First-principles data

| crystal | space group | functional | mixing enthalpy with respect to C2 Mg2Si2PAs3 and C2 Mg2Ge2PAs3 [meV per atom] |
|---|---|---|---|
| Mg2SiGePAs3 | P1 | PET-OMAD-S (machine-learned potential) | -0.073 |